{"compound": "Al₂BAs₃", "space_group": "#44", "system": "(010) face, t_film = 11.4 Å", "method": "PBEsol", "IP [eV]": 4.61}
{"compound": "CaTiF6", "space_group": "C2/m", "system": "(100) surface, 12.3 Å film", "method": "LDA", "IP [eV]": 9.49}
{"compound": "ZrSnS₄", "space_group": "#15", "system": "2D form, N = 2 layers", "method": "r²SCAN+D3(BJ)", "IP [eV]": 7.04}
{"compound": "ZrSnTe₄", "space_group": "#36", "system": "2D form, N = 2 layers", "method": "r²SCAN+D3(BJ)", "IP [eV]": 4.69}
{"compound": "ScBr₃", "space_group": "#148", "system": "2D form, 1-layer-thick film", "method": "LDA", "IP [eV]": 7.56}
{"compound": "LaIrO₄", "space_group": "#14", "system": "(001) face, t_film = 3.7 Å", "method": "BLYP", "IP [eV]": 4.17}
{"compound": "InAlBP₃", "space_group": "#156", "system": "(112̄0) face, t_film = 5.6 Å", "method": "HSE06", "IP [eV]": 5.28}
{"compound": "ordered GaP₀.₇₅Sb₀.₂₅", "space_group": "#8", "system": "(010) face, t_film = 4.0 Å", "method": "HISS+SOC", "IP [eV]": 6.04}